Calculated properties

a-ZnO-Al₂O₃-In₂O₃-SiO₂ (molar ratio 68.3:16.1:8.1:7.5) | r2SCAN+rVV10 (remark: a learned potential made the glass; this method failed its lab check; its conductivities tend to be low) | Allen-Feldman thermal conductivity (100 K): 0.410 W/(m K) | Allen-Feldman thermal conductivity (150 K): 0.540 W/(m K) | Allen-Feldman thermal conductivity (200 K): 0.630 W/(m K) | Allen-Feldman thermal conductivity (250 K): 0.693 W/(m K) | Allen-Feldman thermal conductivity (400 K): 0.793 W/(m K) | Allen-Feldman thermal conductivity (500 K): 0.824 W/(m K)
a-TiO₂-La₂O₃-Nb₂O₅ (molar ratio 64.9:21.6:13.5) | r2SCAN+rVV10 (remark: a learned potential made the glass; this method failed its lab check; its conductivities tend to be low) | Allen-Feldman thermal conductivity (100 K): 0.412 W/(m K) | Allen-Feldman thermal conductivity (150 K): 0.573 W/(m K) | Allen-Feldman thermal conductivity (200 K): 0.691 W/(m K) | Allen-Feldman thermal conductivity (250 K): 0.775 W/(m K) | Allen-Feldman thermal conductivity (400 K): 0.914 W/(m K) | Allen-Feldman thermal conductivity (500 K): 0.958 W/(m K)
a-SnO₂-WO₃-SiO₂ (molar ratio 72:18:10) | r2SCAN+rVV10 (remark: a learned potential made the glass; this method failed its lab check; its conductivities tend to be low) | Allen-Feldman thermal conductivity (100 K): 0.362 W/(m K) | Allen-Feldman thermal conductivity (150 K): 0.474 W/(m K) | Allen-Feldman thermal conductivity (200 K): 0.549 W/(m K) | Allen-Feldman thermal conductivity (250 K): 0.602 W/(m K) | Allen-Feldman thermal conductivity (400 K): 0.687 W/(m K) | Allen-Feldman thermal conductivity (500 K): 0.714 W/(m K)
a-SnO₂-In₂O₃-Al₂O₃-Ga₂O₃ (molar ratio 57.1:20:17.9:5) | r2SCAN+rVV10 (remark: a learned potential made the glass; this method failed its lab check; its conductivities tend to be low) | Allen-Feldman thermal conductivity (600 K): 0.943 W/(m K)
a-Al₀.₆₃Sc₀.₂₃Si₀.₁₄O₀.₆₃N₀.₆₃ | r2SCAN+rVV10 (remark: a learned potential made the glass; this method failed its lab check; its conductivities tend to be low) | Allen-Feldman thermal conductivity (100 K): 0.518 W/(m K) | Allen-Feldman thermal conductivity (150 K): 0.816 W/(m K) | Allen-Feldman thermal conductivity (200 K): 1.04 W/(m K) | Allen-Feldman thermal conductivity (250 K): 1.21 W/(m K) | Allen-Feldman thermal conductivity (400 K): 1.48 W/(m K) | Allen-Feldman thermal conductivity (500 K): 1.57 W/(m K)
a-Al₂O₃-Y₂O₃-HfO₂-TiO₂ (molar ratio 33.1:17.3:28.6:21.1) | r2SCAN+rVV10 (remark: a learned potential made the glass; this method failed its lab check; its conductivities tend to be low) | Allen-Feldman thermal conductivity (100 K): 0.420 W/(m K) | Allen-Feldman thermal conductivity (150 K): 0.617 W/(m K) | Allen-Feldman thermal conductivity (200 K): 0.768 W/(m K) | Allen-Feldman thermal conductivity (250 K): 0.880 W/(m K) | Allen-Feldman thermal conductivity (400 K): 1.07 W/(m K) | Allen-Feldman thermal conductivity (500 K): 1.13 W/(m K)
a-SiO₂-P₂O₅ (molar ratio 83.7:16.3) | r2SCAN+rVV10 (remark: a learned potential made the glass; this method failed its lab check; its conductivities tend to be low) | Allen-Feldman thermal conductivity (600 K): 0.974 W/(m K)
a-Sb₃₆Se₃₃Te₃₁ | r2SCAN+rVV10 (remark: a learned potential made the glass; this method failed its lab check; its conductivities tend to be low) | Allen-Feldman thermal conductivity (600 K): 0.167 W/(m K)
a-Ta₂O₅-SiO₂ (30.5 mol% SiO₂, balance Ta₂O₅) | r2SCAN+rVV10 (remark: a learned potential made the glass; this method failed its lab check; its conductivities tend to be low) | Allen-Feldman thermal conductivity (100 K): 0.342 W/(m K) | Allen-Feldman thermal conductivity (150 K): 0.452 W/(m K) | Allen-Feldman thermal conductivity (200 K): 0.528 W/(m K) | Allen-Feldman thermal conductivity (250 K): 0.586 W/(m K) | Allen-Feldman thermal conductivity (400 K): 0.689 W/(m K) | Allen-Feldman thermal conductivity (500 K): 0.725 W/(m K)
amorphous Y54Hf34Ti12 oxide | r2SCAN+rVV10 (remark: a learned potential made the glass; this method failed its lab check; its conductivities tend to be low) | Allen-Feldman thermal conductivity (600 K): 0.998 W/(m K)
a-SiO₀.₉N₀.₇₃ | r2SCAN+rVV10 (remark: a learned potential made the glass; this method failed its lab check; its conductivities tend to be low) | Allen-Feldman thermal conductivity (600 K): 1.35 W/(m K)
a-Ta₂O₅-Bi₂O₃ (molar ratio 59:41) | r2SCAN+rVV10 (remark: a learned potential made the glass; this method failed its lab check; its conductivities tend to be low) | Allen-Feldman thermal conductivity (100 K): 0.311 W/(m K) | Allen-Feldman thermal conductivity (150 K): 0.415 W/(m K) | Allen-Feldman thermal conductivity (200 K): 0.493 W/(m K) | Allen-Feldman thermal conductivity (250 K): 0.551 W/(m K) | Allen-Feldman thermal conductivity (400 K): 0.648 W/(m K) | Allen-Feldman thermal conductivity (500 K): 0.679 W/(m K)
a-Ga₂O₃-SiO₂-WO₃ (molar ratio 34.2:38.9:26.8) | r2SCAN+rVV10 (remark: a learned potential made the glass; this method failed its lab check; its conductivities tend to be low) | Allen-Feldman thermal conductivity (600 K): 0.598 W/(m K)
a-SiO₂-HfO₂-Y₂O₃ (molar ratio 52.5:35.8:11.7) | r2SCAN+rVV10 (remark: a learned potential made the glass; this method failed its lab check; its conductivities tend to be low) | Allen-Feldman thermal conductivity (600 K): 0.786 W/(m K)
a-As₄₃Se₃₉Sb₁₈ | r2SCAN+rVV10 (remark: a learned potential made the glass; this method failed its lab check; its conductivities tend to be low) | Allen-Feldman thermal conductivity (100 K): 0.143 W/(m K) | Allen-Feldman thermal conductivity (150 K): 0.151 W/(m K) | Allen-Feldman thermal conductivity (200 K): 0.154 W/(m K) | Allen-Feldman thermal conductivity (250 K): 0.156 W/(m K) | Allen-Feldman thermal conductivity (400 K): 0.158 W/(m K) | Allen-Feldman thermal conductivity (500 K): 0.159 W/(m K)
a-La₂O₃-Y₂O₃ (39 mol% Y₂O₃, balance La₂O₃) | r2SCAN+rVV10 (remark: a learned potential made the glass; this method failed its lab check; its conductivities tend to be low) | Allen-Feldman thermal conductivity (100 K): 0.435 W/(m K) | Allen-Feldman thermal conductivity (150 K): 0.569 W/(m K) | Allen-Feldman thermal conductivity (200 K): 0.652 W/(m K) | Allen-Feldman thermal conductivity (250 K): 0.704 W/(m K) | Allen-Feldman thermal conductivity (400 K): 0.777 W/(m K) | Allen-Feldman thermal conductivity (500 K): 0.797 W/(m K)